DD-PBE0 on HSE06 geometries run on monoclinic HfO2, pair made of C incorporated on the O sublattice and Lu incorporated on the Hf sublattice, charge +2, spin 1/2, on the O site with 3 Hf at a mean 2.08 Å, about C1 symmetry, nucleus: O with 1 C at 1.41 Å and 3 Hf at 2.22 to 2.53 Å, 1.41 Å from the atom with the most spin finished: isotropic part of the ¹⁷O hyperfine tensor = -8.79 MHz, ¹⁷O anisotropic hfi parameter (A∥ − a)/2 = -14.3 MHz, electric quadrupole interaction constant eQV_zz/h of O-17 = -7.70 MHz, Voronoi atomic spin population ρ = 0.088 electrons
DD-PBE0 on HSE06 geometries run on alpha-Al2O3, Ru incorporated on the Al sublattice, charge -2, spin 1/2, about C1 symmetry, nucleus: O with 3 Al at 1.79 to 1.95 Å and 1 Ru at 2.14 Å, 2.14 Å from the atom with the most spin, mean of 2 alike (remark: this charge is never the stable one) finished: isotropic part of the ¹⁷O hyperfine tensor = -8.09 MHz, ¹⁷O anisotropic hfi parameter (A∥ − a)/2 = -1.56 MHz, electric quadrupole interaction constant eQV_zz/h of O-17 = 2.34 MHz, Voronoi atomic spin population ρ = 0.005 electrons
HSE run on monoclinic ZrO2 (P21/c), pair made of F incorporated on the O sublattice and Sc incorporated on the Zr sublattice, charge +1, spin 1/2, on the O site with 3 Zr at a mean 2.09 Å, about C1 symmetry, nucleus: O with 1 Sc at 2.16 Å and 2 Zr at 2.19 to 2.26 Å, with the most spin finished: isotropic part of the ¹⁷O hyperfine tensor = -43.0 MHz, ¹⁷O anisotropic hfi parameter (A∥ − a)/2 = -123 MHz, electric quadrupole interaction constant eQV_zz/h of O-17 = -15.0 MHz, quadrupole asymmetry parameter = 0.11, Voronoi atomic spin population ρ = 0.846 electrons, spin-up minus spin-down s occupation in the atom's PAW sphere = 0.012 electrons